Computed values

We ran PET-OMat-S (machine-learned potential) on Co₆Li₂CdSi₃ (Cmmm) and found that its lowest optical phonon at the zone centre (negative if imaginary) is 117.2 cm⁻¹.
We ran SevenNet-l3i5+D3(BJ) (machine-learned potential) on TeP₂O₆F₂ (P-3) and found that its elastic constant C44 is 15.70 GPa and its Poisson's ratio (Hill average) is 0.206.
When Fe6AlGe2 (P-62m) is calculated with HSE06 (remark: doubtful: it relaxed to a cell whose proportions differ from the given one's by over 8%), the density of states within about 0.2 eV of the Fermi level is 0.289 states/eV per atom, the spin polarisation near the Fermi level is -26.12 % and the largest spin moment on one atom is 3.013 μB.
We ran BEEF-vdW on MoCl₄ (Cmmm) and found that its net magnetic moment is 0.00 μB per atom.
We ran vdW-DF on YLa3O6 (R-3) (remark: doubtful: it includes the strain energy of another functional's geometry) and found that its formation energy is -3.61 eV per atom.
When Sc6In2CN (P4/mmm) is calculated with r2SCAN, the density of states within about 0.2 eV of the Fermi level is 0.370 states/eV per atom, the shear modulus (Hill average) is 89.05 GPa, the Young's modulus (Hill average) is 209.6 GPa, the elastic constant C11 is 226.0 GPa, the elastic constant C12 is 48.90 GPa and the elastic constant C13 is 48.84 GPa.
We ran PBEsol on CeIrAl₄Ga₂ (P4/mmm) ([110]–[001] shear strain: +2.25%) and found that its density of states within about 0.2 eV of the Fermi level is 0.905 states/eV per atom, its energy relative to the unstrained cell is 1.918 meV/atom and its shear stress is 1.518 GPa.
When ordered WSe₁.₂₅Te₀.₇₅ (Cm) (+3.6% uniaxial deformation along [010]) is calculated with r2SCAN+D3(BJ), the computed smallest direct gap is 1.036 eV.
We ran EAM (force field) on TaW₄Mo₄ (I4/mmm) (remark: without LO-TO splitting) and found that its highest zone-center phonon frequency is 246 cm⁻¹.
We ran rVV10 on C4H6N2O4 (P-1) (at 1 GPa) (remark: doubtful) and found that its mean electron effective mass is 5.57 electron masses.
When OsHBr₂Cl₄ (C2/m) is calculated with HSE06+D3, the net magnetic moment is 0.38 μB per atom.
We ran PBEsol+D3(BJ) on RbKCdO₂ (I4mm) ((001)-plane biaxial strain: +1.5%) and found that its mean electron effective mass is 0.67 electron masses.